We ran HSE06 on a palladium dopant on a boron site in zinc blende boron monophosphide (remark: less sure for a partly filled d or f shell; a charge may not be stable) and found that its double donor level (2+/+) above E_v is 0.00 eV and its double donor level (2+/+) below E_c is 1.96 eV.

When interstitial Al in 3R-MoS2 (R3m) is calculated with DD-RSH-CAM + a hydrogenic model with r2SCAN's band mass (remark: a lower state may be missing; this method missed its lab check), the donor level (+/0) above E_v is 1.25 eV and the donor ionization energy (+/0) is 0.08 eV.

We ran HSE06 on an arsenic dopant on an oxygen site in cubic diindium trioxide (net spin 0 μB at charge +3 and 1 μB at charge +2, in a metastable form at charge +3) (remark: it has rearranged away from the named sites; one charge is never the lowest (negative U)) and found that its triple donor level (3+/2+) above E_v is 2.14 eV and its triple donor level (3+/2+) below E_c is 0.46 eV.

When Br on O's site in YAG (Y3Al5O12) (Ia-3d) is calculated with DD-RSH-CAM (remark: a lower state may be missing; the host's gap may be too wide; this method missed its lab check), the double donor level (2+/+) above E_v is 2.35 eV and the double donor level (2+/+) below E_c is 5.73 eV.

When an extra Ta atom in hydrogenated amorphous silicon carbonitride (SiCN:H) with 39% H (mean over cells' lowest sites) is calculated with PBEsol on r2SCAN geometries (remark: not checked against measurements; the glass is a bond-switching model; an electronic state is unsure; inside a band), the triple donor level (3+/2+) above E_v is -0.08 eV.

We ran G0W0@r2SCAN + r2SCAN+rVV10 relaxation energies on an interstitial platinum atom in ordered In0.75Al0.25As (P-43m) (an ordered alloy) (remark: a lower state may be missing; spin-orbit coupling matters here, and is left out; less sure for a partly filled d or f shell; not converged with the cell's size; not checked against measurements) and found that its donor level (+/0) above E_v is 0.31 eV.

We ran HSE06 on a silver dopant on a silicon site in zircon-type ZrSiO4 (remark: less sure for a partly filled d or f shell; the host's gap may be too narrow) and found that its double donor level (2+/+) above E_v is 1.30 eV, its double donor level (2+/+) below E_c is 5.16 eV, its transition level (+/-) above E_v is 1.63 eV, its transition level (+/-) below E_c is 4.83 eV, its double acceptor level (-/2-) above E_v is 2.80 eV and its double acceptor level (-/2-) below E_c is 3.66 eV.

When interstitial Si in As2Se3 (C2/m) is calculated with r2SCAN+rVV10 with HSE06 band edges (remark: a lower state may be missing; this method missed its lab check), the transition level (2+/0) above E_v is 0.69 eV and the transition level (2+/0) below E_c is 0.37 eV.

We ran DD-RSH-CAM on a germanium dopant on a zinc site in ordered Mg0.125Zn0.875Se (F-43m) (an ordered alloy, on the 4b site with 4 Se neighbours at a mean 2.47 Å) and found that its double donor level (2+/+) above E_v is 1.53 eV, its double donor level (2+/+) below E_c is 1.67 eV, its donor level (+/0) above E_v is 1.78 eV and its donor ionization energy (+/0) is 1.42 eV.

When Pt on Ba's site in tetragonal BaTiO3 (P4mm) is calculated with G0W0@r2SCAN + r2SCAN relaxation energies (remark: the perfect host is probably unstable at 0 K; spin-orbit coupling matters here, and is left out; less sure for a partly filled d or f shell; the host's gap is unsure; not converged with the cell's size; not checked against measurements), the donor level (+/0) above E_v is 1.16 eV.

When rhodium interstitial in amorphous SrTiO3 (mean over cells' lowest sites) is calculated with PBEsol on r2SCAN geometries (remark: not checked against measurements; a learned potential made the glass), the transition level (3+/+) above E_v is 1.20 eV and the transition level (+/-) above E_v is 2.46 eV.

When a copper dopant on a hafnium site in hafnon (hafnium(IV) silicate) is calculated with r2SCAN with HSE06 band edges (remark: less sure for a partly filled d or f shell; the host's gap may be too narrow; this method missed its lab check), the double acceptor level (-/2-) above E_v is 2.13 eV and the double acceptor level (-/2-) below E_c is 5.11 eV.

When an antimony dopant on a silicon site paired with the silicon vacancy in zinc blende Si0.5Ge0.5 (F-43m) (an ordered alloy, net spin 1 μB at charge 0 and 2 μB at charge -1) is calculated with DD-r2SCAN (remark: the same atoms are lower as another defect; the spin is unsure), the acceptor ionization energy (0/-) is 0.45 eV and the acceptor level (0/-) below E_c is 0.65 eV.

We ran DD-RSH-CAM + a hydrogenic model with r2SCAN's band mass on an aluminum dopant on a lead site in rock salt lead monoselenide (remark: spin-orbit coupling matters here, and is left out; this method missed its lab check) and found that its donor level (+/0) above E_v is 0.54 eV and its donor ionization energy (+/0) is 0.00 eV.

When C on Si's site next to Mg on Si's site in α-quartz SiO2 (P3221) (in its lowest form at each charge) is calculated with r2SCAN (remark: not checked against measurements), the double acceptor level (-/2-) above E_v is 2.47 eV, the pressure coefficient of ε(-1/-2) − E_V is -111 meV/GPa and the d(E_C − E_T)/dp, -1/-2 level is 204 meV/GPa.

We ran HSE06 on a carbon dopant on an oxygen site paired with a calcium dopant on a hafnium site in baddeleyite-type hafnium(IV) oxide (in its lowest form at each charge) (remark: the pair may not be bound; its two charges lie on unlike sites or axes; not checked against measurements) and found that its transition level (-/3-) above E_v is 3.76 eV, its pressure coefficient of ε(-1/-3) − E_V is 17 meV/GPa and its d(E_C − E_T)/dp, -1/-3 level is -17 meV/GPa.

When a cobalt dopant on a germanium site in rutile germanium(IV) oxide (net spin 1 μB at charge 0 and 0 μB at charge -1) is calculated with HISS (remark: this method missed its lab check), the acceptor ionization energy (0/-) is 1.35 eV and the acceptor level (0/-) below E_c is 3.69 eV.

We ran G0W0@r2SCAN + r2SCAN+rVV10 relaxation energies on an antimony dopant on a magnesium site in ordered Mg0.5Zn0.5Se (P-4m2) (an ordered alloy) (remark: the host's gap may be too narrow; not converged with the cell's size; not checked against measurements) and found that its double donor level (2+/+) above E_v is 0.88 eV, its donor level (+/0) above E_v is 2.42 eV and its acceptor ionization energy (0/-) is 3.08 eV.

We ran r2SCAN on carbon at a substitutional site paired with nitrogen at a substitutional site in germanium-I (in its lowest form at each charge) and found that its double acceptor level (-/2-) above E_v is 0.27 eV, its pressure coefficient of ε(-1/-2) − E_V is 143 meV/GPa and its d(E_C − E_T)/dp, -1/-2 level is -96 meV/GPa.

We ran DD-r2SCAN on a carbon dopant on a nitrogen site paired with a carbon dopant on a nitrogen site in boron nitride (BN) (F-43m) (in its lowest form at each charge) (remark: not checked against measurements) and found that its donor level (+/0) above E_v is 0.45 eV, its pressure coefficient of ε(+1/0) − E_V is -8 meV/GPa and its d(E_C − E_T)/dp, +1/0 level is 12 meV/GPa.

When a selenium dopant on an oxygen site in monoclinic gallium sesquioxide (on the O site with 4 Ga neighbours at a mean 2.01 Å, net spin 0 μB at charge +6 and 1 μB at charge +5) is calculated with DD-r2SCAN (remark: it has rearranged away from the named sites; one charge is never the lowest (negative U); an unsure charge correction), the transition level (6+/5+) above E_v is 1.95 eV and the transition level (6+/5+) below E_c is 3.59 eV.

When a silver dopant on a zinc site in ordered Mg0.5Zn0.5O (Pmc21) (an ordered alloy) is calculated with HSE06 (remark: less sure for a partly filled d or f shell; the host's gap may be too narrow), the donor level (+/0) above E_v is 0.65 eV, the donor ionization energy (+/0) is 3.22 eV, the acceptor ionization energy (0/-) is 1.76 eV and the acceptor level (0/-) below E_c is 2.11 eV.

When Gd on W's site in WO3 (P21/c) is calculated with r2SCAN with HSE06 band edges (remark: the host's gap is unsure; the carriers probably lie mostly on the host's atoms; 4f levels left out), the transition level (-/3-) above E_v is 1.51 eV and the transition level (-/3-) below E_c is 1.59 eV.

We ran r2SCAN+rVV10 on r2SCAN geometries on platinum interstitial in amorphous Al2O3 (mean over cells' lowest sites) (remark: not checked against measurements; a learned potential made the glass) and found that its transition level (2+/0) above E_v is 1.52 eV and its acceptor ionization energy (0/-) is 3.62 eV.

When a platinum dopant on a zirconium site in m-zirconium(IV) oxide (net spin 1 μB at charge -1 and 0 μB at charge -2, in a metastable form at charge -1) is calculated with r2SCAN (remark: one charge is never the lowest (negative U); this method missed its lab check), the double acceptor level (-/2-) above E_v is 1.63 eV and the double acceptor level (-/2-) below E_c is 2.52 eV.

When Ir on Li's site in ferroelectric LiNbO3 (R3c) is calculated with G0W0@r2SCAN + r2SCAN relaxation energies (remark: spin-orbit coupling matters here, and is left out; a charge may not be stable; less sure for a partly filled d or f shell; the host's gap is unsure; not converged with the cell's size; not checked against measurements), the triple donor level (3+/2+) above E_v is 2.25 eV.

When Hf on Y's site in cubic Y2O3 (Ia-3) (on the Y site with 6 O neighbours at a mean 2.28 Å, net spin 1 μB at charge 0 and 0 μB at charge -1, in a metastable form at charge -1) is calculated with DD-r2SCAN (remark: the host itself traps this carrier about as well), the acceptor ionization energy (0/-) is 6.45 eV and the acceptor level (0/-) below E_c is 0.36 eV.

When arsenic at a substitutional site paired with arsenic at a substitutional site in diamond cubic elemental silicon (Fd-3m) (net spin 0 μB at charge +2 and 1 μB at charge +1) is calculated with DD-r2SCAN (remark: the pair isn't bound at some charges), the double donor level (2+/+) above E_v is 0.46 eV and the double donor level (2+/+) below E_c is 0.69 eV.

When interstitial W in GaAl3P4 (P-43m) (an ordered alloy) is calculated with DD-RSH-CAM (remark: a lower state may be missing; spin-orbit coupling matters here, and is left out; less sure for a partly filled d or f shell; this method missed its lab check), the double donor level (2+/+) above E_v is 0.78 eV, the double donor level (2+/+) below E_c is 1.68 eV, the donor level (+/0) above E_v is 1.38 eV and the donor ionization energy (+/0) is 1.08 eV.

We ran HSE06 on interstitial N in Al4Sb3As (P-43m) (an ordered alloy) (remark: a lower state may be missing; spin-orbit coupling matters here, and is left out; this method missed its lab check) and found that its donor level (+/0) above E_v is 0.21 eV, its donor ionization energy (+/0) is 1.22 eV, its acceptor ionization energy (0/-) is 0.90 eV, its acceptor level (0/-) below E_c is 0.53 eV, its transition level (-/3-) above E_v is 1.04 eV and its transition level (-/3-) below E_c is 0.39 eV.

When an interstitial manganese atom in ordered Sc0.125Al0.875N (Cm) (an ordered alloy) is calculated with r2SCAN with HSE06 band edges (remark: a lower state may be missing; less sure for a partly filled d or f shell; the host's gap may be too narrow), the double donor level (2+/+) above E_v is 3.02 eV, the double donor level (2+/+) below E_c is 2.32 eV, the transition level (+/-) above E_v is 4.26 eV and the transition level (+/-) below E_c is 1.09 eV.

When a titanium dopant on a silicon site paired with an interstitial oxygen atom in 4H-carborundum (in its lowest form at each charge) is calculated with r2SCAN (remark: not checked against measurements), the transition level (0/2-) above E_v is 2.09 eV, the pressure coefficient of ε(0/-2) − E_V is 0 meV/GPa and the d(E_C − E_T)/dp, 0/-2 level is 3 meV/GPa.